Computed values

At the HSE06 on r2SCAN geometries level, an In atom (neighbours O at 2.08, 2.12, 2.15, 2.15, 2.30 and 2.40 Å; nearest metal In at 3.16 Å; 4.42 Å from the defect) at an O vacancy (charge +1; the missing O was bonded to 2 Ga and 3 Zn; nearest metals Ga at 1.6 Å, Zn at 2.3 Å, Zn at 2.4 Å, Ga at 2.4 Å and Zn at 2.4 Å) in InGaZnO4 (amorphous, low density, 5.53 g/cm³) (remark: not checked against measurements; a learned potential made the glass; this method's Ga and In couplings were 30 to 70% too small in two measured radicals; the isotropic part lacks core polarization; this form is never the stable one in HSE06) shows an isotropic ¹¹⁵In HFCC of 72.0 MHz, a principal hyperfine parameter A_ii of ¹¹⁵In (smallest in magnitude) of 69.0 MHz, an A_mid(¹¹⁵In) (hyperfine principal value of intermediate magnitude) of 69.4 MHz and a principal value of A(¹¹⁵In) with the largest magnitude of 77.6 MHz.